First-principles data

Within DFT-PBEsol, Ti$_{5}$Ta$_{2}$Si$_{2}$N$_{10}$ (P$\bar{3}$m1) is found to have a formation enthalpy of -1.6 eV/atom. Sr$_{2}$ZrGeO$_{6}$ (I4/m) was studied in SCAN, where its formation enthalpy equals -3.1 eV/atom. Experimentally, MnO (manganosite, Fm-3m) has a formation enthalpy of -385.22 kJ/mol (298 K, calorimetry). Within DFT (r2SCAN), MnO (I$\bar{4}$m2) is found to have a formation enthalpy of -1.9 eV/atom. Tl2Cd5Te8 (I-4m2) was studied in r2SCAN+rVV10, where its formation enthalpy equals -0.4 eV/atom. Within DFT (r2SCAN), BaPbSe$_{2}$ (C2/c) is found to have a formation enthalpy of -1.5 eV/atom. HfGe$_{8}$Si$_{3}$Se$_{24}$ (P1) was studied in r2SCAN+rVV10, where its formation enthalpy equals -0.4 eV/atom. Zr$_{2}$TaWC$_{4}$ (P6$_{3}$/mmc) was studied in DFT (r2SCAN), where its formation enthalpy equals -0.7 eV/atom. Within r2SCAN+rVV10, CaYGaGeO$_{6}$ (P2$_{1}$) is found to have a formation enthalpy of -2.8 eV/atom. Within DFT (r2SCAN), wolframite-type ScTaO$_{4}$ is found to have a formation enthalpy of -3.5 eV/atom. Hg2TeS (R3m) was studied in r2SCAN+rVV10, where its formation enthalpy equals -0.1 eV/atom. Sr$_{2}$ZnO$_{3}$ (Immm) was studied in r2SCAN+U, where its formation enthalpy equals -2.5 eV/atom. Ni$_{20}$Pt$_{9}$ (P$\bar{3}$) was studied in DFT (r2SCAN), where its formation enthalpy equals 0.0 eV/atom.